DFT results

transition-state theory on optB88-vdW//r²SCAN+rVV10 (no better than guessing on published processes) gives the initial uptake of (cyclopentadienyl)trimethoxohafnium with no inhibitor on bare Cu(111) versus AlN(0001), with NH₂ on three in four of the top Al atoms and NH₃ on the rest (p_precursor = 10 Pa) (remark: r2SCAN+rVV10 missed its lab check on sticking probabilities; first steps on ideal surfaces, not a film's selectivity; this approach missed its lab check on selectivity; uptake on AlN may be too low) a base-10 logarithm of the uptake rate on Cu(111) relative to AlN at 250 °C of 7.5.